| compound | space group | functional | energy relative to the composition-weighted average of Ta3Ge and Ta3Ga in their Pm-3n forms [meV per atom] |
|---|---|---|---|
| Ta12GaGe3 | Fm-3 | DFT (PBE) | 0.908 |